{"compound": "CHNH2 on Ru(10-11)", "method": "rev-vdW-DF2", "net Bader charge on the adsorbate [e]": -0.29, "work function change on adsorption (one adsorbate per 0.93 nm²) [eV]": -0.82, "highest harmonic wavenumber of the adsorbate [cm-1]": 3385}
{"compound": "Hf(MeCp)2Me(OMe) adsorbed on α-cristobalite SiO2(101) with 4.9 single silanols per nm²", "system": "coverage 0.61 per nm², intact", "method": "r2SCAN+rVV10", "net Bader charge on the adsorbate [e]": 0.07, "vacuum level shift on adsorption [eV]": -0.44}